Calculated properties

According to r2SCAN, RhPtZn3Sn2 (space group P63/mmc) has a permittivity at 633 nm (ε1) of -2.2 and a permittivity at 633 nm (ε2) of 15.
According to r2SCAN, Sc6P2Te3Se (space group C2/m) has a permittivity at 633 nm (ε1) of 3.8 and a permittivity at 633 nm (ε2) of 8.0.
According to r2SCAN, HfNbMo6 (space group Amm2) has a permittivity at 633 nm (ε1) of -2.5 and a permittivity at 633 nm (ε2) of 27.
At the r2SCAN level, tetragonal SrZn2Ga2 intermetallic (space group I4/mmm) shows a permittivity at 633 nm (ε1) of 3.9 and a permittivity at 633 nm (ε2) of 12.
At the r2SCAN level, cubic ZrCu2Zn intermetallic (space group F-43m) shows a permittivity at 633 nm (ε1) of -1.3 and a permittivity at 633 nm (ε2) of 14.
At the r2SCAN level, monoclinic hafnium palladium copper phosphide Hf4PdCuP2 (space group Pm) shows a permittivity at 633 nm (ε1) of 2.6 and a permittivity at 633 nm (ε2) of 15.
According to r2SCAN, V3Ir7 (space group C2/m) has a permittivity at 633 nm (ε1) of 1.5 and a permittivity at 633 nm (ε2) of 46.
At the r2SCAN level, Hf4Zn3Ga (space group Pmm2) shows a permittivity at 633 nm (ε1) of -0.71 and a permittivity at 633 nm (ε2) of 12.
According to r2SCAN, Y3PdIn3Ge2 (space group P-62m) has a permittivity at 633 nm (ε1) of 6.3 and a permittivity at 633 nm (ε2) of 22.
At the r2SCAN level, tetragonal Zr4NiAg intermetallic (space group P4/mcc) shows a permittivity at 633 nm (ε1) of -10 and a permittivity at 633 nm (ε2) of 18.
At the r2SCAN level, tetragonal RhCu intermetallic (space group P4/nmm) shows a permittivity at 633 nm (ε1) of -17 and a permittivity at 633 nm (ε2) of 30.
At the r2SCAN level, Y2Pd3ZnGa4 (space group P-4m2) shows a permittivity at 633 nm (ε1) of -10 and a permittivity at 633 nm (ε2) of 10.
At the r2SCAN level, cubic YMg2Au intermetallic (space group F-43m) shows a permittivity at 633 nm (ε1) of -2.3 and a permittivity at 633 nm (ε2) of 9.1.
According to r2SCAN, orthorhombic La2In3 intermetallic (space group Fdd2) has a permittivity at 633 nm (ε1) of -1.8 and a permittivity at 633 nm (ε2) of 19.
According to r2SCAN, cubic MgPtCuAl intermetallic (space group F-43m) has a permittivity at 633 nm (ε1) of -8.7 and a permittivity at 633 nm (ε2) of 5.0.
According to r2SCAN, tetragonal niobium cobalt germanide Nb4CoGe (space group P4/mcc) has a permittivity at 633 nm (ε1) of 4.9 and a permittivity at 633 nm (ε2) of 31.